Calculated properties

With r²SCAN+rVV10, we obtain for Ca₂YGaTe₅ in No. 36 a tellurium 5p occupation number per atom of 4.8 and an occupied Te 5p band center relative to the valence band maximum of -2.02 eV.

With r²SCAN+U, we obtain for Cu₃PtO₆ in No. 1 a DOS at EF of 0.15 per eV per atom.

With DFT-r2SCAN, we obtain for CeNiSn3 in Cmmm a ρ × λ (worst axis) of 94.6 ×10⁻¹⁶ Ω m².

With DFT-r2SCAN, we obtain for Ca2CuAl2 in Immm an abs. cross section per particle volume (small sphere in water, 400–700 nm) of 22 μm²/μm³ and an abs. cross section per particle volume (small sphere in water, 700–1350 nm) of 4.4 μm²/μm³.

With DFT-r2SCAN, we obtain for Fe3GaN in R-3m a CIELAB lightness L* of 72, a CIELAB red-green coordinate a* of 3, a b* (CIELAB color) of 0.00 and a CIE 1976 a,b chroma of 3.

With r²SCAN + SOC, we obtain for Ge₃O₄ in No. 135 a VB spin splitting of 0.00 meV, a valence-band linear Rashba/Dresselhaus spin-splitting coefficient of 0.00 eV Å, a spin splitting ΔCB of 0.00 meV and a spin-splitting parameter α of the conduction band of 0.00 eV Å.

With r²SCAN+rVV10 shifted to the HSE06 gap, we obtain for Tl3Pb2NpS6 in C2/m a calculated onset–gap separation (E_onset − E_gap) of 0.15 eV, a lowest photon energy with direct absorption coefficient α_dir ≥ 10 μm⁻¹ of 1.78 eV, an α at 589 nm (direct transitions only) of 13 per μm and a limiting efficiency of a 0.5-micrometre-thick solar cell based on the direct absorption spectrum of 28.6 %.

With r²SCAN shifted to the HSE06 gap, we obtain for LiYbW₂O₈ in No. 13 a refractive index n (λ → ∞) of 1.94, an ion-clamped dielectric constant of 3.75, a RI at 589 nm of 1.96, a long-wavelength refractive-index anisotropy of 0.084, a birefringence value (Δn) at λ = 589 nm of 0.089 and an Abbe number (νd) of 55.

Calculations on La3Rh4P4 in Immm with DFT-r2SCAN yield an interband part of Im ε(ω) at a photon energy of 0.5 eV of 32, an interband part of Im ε(ω) at a photon energy of 0.75 eV of 26, an interband part of Im ε(ω) at a photon energy of 1 eV of 20, an interband part of Im ε(ω) at a photon energy of 1.25 eV of 16, an interband part of Im ε(ω) at a photon energy of 1.5 eV of 17 and an interband part of Im ε(ω) at a photon energy of 2 eV of 20.

With DFT-r2SCAN, we obtain for Zr₆AsS₂ in No. 58 an E_f of -1.20 eV per atom.

Calculations on Bi₂CdO₆ in No. 150 with r²SCAN shifted to the HSE06 gap yield a calculated onset–gap separation (E_onset − E_gap) of 0.30 eV, a lowest photon energy with direct absorption coefficient α_dir ≥ 10 μm⁻¹ of 2.47 eV, an α at 589 nm (direct transitions only) of 6.9 per μm and a limiting efficiency of a 0.5-micrometre-thick solar cell based on the direct absorption spectrum of 22.8 %.

Calculations on Rb₃Y₃PtO₈ in No. 166 with DFT-HSE06 yield a calculated Eg (direct) of 3.35 eV, a calculated band gap with SOC of 3.26 eV and a calculated minimum direct band gap with spin-orbit coupling of 3.26 eV.

Calculations on Pt2Ag2Au3 in C2/m with DFT-r2SCAN yield an abs. cross section per particle volume (small sphere in water, 400–700 nm) of 19 μm²/μm³ and an abs. cross section per particle volume (small sphere in water, 700–1350 nm) of 5.0 μm²/μm³.

Calculations on Nb₁₂VSn₃ in No. 47 with DFT-r2SCAN yield a d(log moment)/d(log volume) of 7.50 and a bulk modulus of 171 GPa.

Calculations on Na₂CaPbCl₆ in No. 146 with r²SCAN+rVV10 yield a calculated minimum direct band gap with spin-orbit coupling of 4.01 eV.

Calculations on V₂RuB₂ in No. 65 with DFT-r2SCAN yield a shortest B–B bond length of 1.76 Å, a dNN(V–B) of 2.22 Å and a dNN(Ru–B) of 2.30 Å.

Calculations on Hf₂Te₃ in No. 12 with r²SCAN+rVV10 yield a plasma energy of 1.37 eV, an RMS Fermi velocity of 2.22 ×10⁵ m/s, a product of resistivity and mean free path of 63.7 ×10⁻¹⁶ Ω m², a minimum plasma frequency of 1.05 eV, a highest plasma frequency ωp in any direction of 1.55 eV and a ρλ along the most favorable axis of 52.3 ×10⁻¹⁶ Ω m².

Calculations on Ca₃PdAg₂ in No. 123 with DFT-r2SCAN yield an interband part of Im ε(ω) at a photon energy of 3 eV of 3.6 and an interband part of Im ε(ω) at a photon energy of 5 eV of 3.4.

With DFT-r2SCAN, we obtain for YTaIr₂Al in No. 119 a reflectance trough wavelength of 440 nm and a dip reflectance of 43 %.

Calculations on FrPN₂ in No. 15 with DFT-r2SCAN yield an average Fr Bader charge of 0.87 e, an average P Bader charge of 3.48 e and an average N Bader charge of -2.17 e.

Calculations on RhPt2B in Cm with DFT-r2SCAN yield a ρ × λ (worst axis) of 15.0 ×10⁻¹⁶ Ω m².

Calculations on C₁₁H₈FN₃O in No. 7 with r²SCAN+rVV10 yield a ΔE_hull of 279 meV per atom, an atomization energy per atom of 5.22 eV per atom and a crystallographic density Dx of 1.59 g/cm³.

Calculations on AuGeS in Pmn21 with DFT-r2SCAN yield an elastic tensor component C44 of 24.1 GPa, an elastic tensor component C55 of 21.6 GPa and an elastic tensor component C66 of 12.3 GPa.

With r²SCAN+U, we obtain for Cd₂Cr₃O₈ in No. 2 an E_f of -1.84 eV per atom.